formula	system	theory	remark	max. optical phonon freq. at Γ (40-atom cell, no NAC) [1/cm]
Sr/Zr co-doped BaTiO3 perovskite (6 Sr replacing Ba and 6 Zr replacing Ti per 8 f.u.)	single special quasirandom structure, fully relaxed (zero stress), SG Cc	PBEsol	not checked against measurements	793